Computed values

Within r2SCAN+rVV10, a neutral O atom on As's site in clean β2(2×4) reconstruction of GaAs(001) (2.55 nm² cell) (remark: the dopant has lost some of that site's bonds) is found to have a mean length of the O atom's bonds to the host (in the seventh atomic layer) of 1.99 Å.